Calculated properties

BaTaO3 (space group Pm-3m)
functional: r²SCAN
magnetization M: 0.0 μB per atom